Calculated properties

ordered Cr$_{3}$Sn$_{0.5}$Ge$_{0.5}$ [P$\bar{6}$m2, No. 187], (1,1) superlattice by SCAN (remark: doubtful: it includes the strain energy of another functional's geometry) -> formation energy 0.17 eV per atom
Ti$_{2}$ON [P4/mmm, No. 123] by hybrid DFT (HSE06) (remark: doubtful: it includes the strain energy of another functional's geometry) -> formation energy -2.12 eV per atom
Y$_{3}$GaN [Pm$\bar{3}$m, No. 221] by DFT-PBEsol -> formation energy -1.10 eV per atom
ordered In$_{2}$Se$_{0.5}$S$_{0.5}$ [Amm2, No. 38] by hybrid DFT (HSE06) -> formation energy -0.33 eV per atom
ordered Ta$_{1.5}$Nb$_{1.5}$Zn [R$\bar{3}$, No. 148], (2,2) superlattice by SevenNet-0 (machine-learned potential) -> formation energy 0.00 eV per atom
Ba$_{3}$Ca$_{3}$S$_{5}$ [Cm, No. 8], (1,1) superlattice by PET-OMAD-S (machine-learned potential) -> formation energy -1.89 eV per atom
ZrTaV$_{4}$ [F$\bar{4}$3m, No. 216], (1,1) superlattice by DFT (r2SCAN) -> formation energy 0.01 eV per atom
RuO2 [P42/mnm] by DFT (LDA) (remark: doubtful: it includes the strain energy of another functional's geometry) -> formation energy -1.42 eV per atom [measured: formation enthalpy -305 kJ/mol, or -1.054 eV/atom (tetragonal, 298 K)]
Hf4Os2Al3In3 [P-6m2], 1 + 1 superlattice by optB88-vdW (remark: doubtful: it includes the strain energy of another functional's geometry) -> formation energy -0.22 eV per atom
Ti$_{2}$CdAu [P2$_{1}$/m, No. 11], (2,2) superlattice by DFT (r2SCAN) -> formation energy -0.25 eV per atom
TaAs$_{2}$ [C2/m, No. 12] by DFT-PBEsol -> formation energy -0.52 eV per atom
α-MnSe [Fm$\bar{3}$m, No. 225] by DFT (r2SCAN) (remark: not the ground state) -> formation energy -0.87 eV per atom [measured: formation enthalpy -154.9 kJ/mol]